Simulation summary

A free-standing 2D crystal of ordered Mg0.5Zn0.5Br1.75Cl0.25 was studied in HSE03 (remark: doubtful: it includes the strain energy of another functional's geometry), where its E_mix (reference: MgZnBr4 and MgZnCl4 sheets of the same type) equals 4.469 meV per atom. Within HSE03, a free-standing 2D crystal of ordered Mg0.5Zn0.5Br0.5Cl1.5 (remark: doubtful: it includes the strain energy of another functional's geometry) is found to have an E_mix (reference: MgZnBr4 and MgZnCl4 sheets of the same type) of -1.551 meV per atom.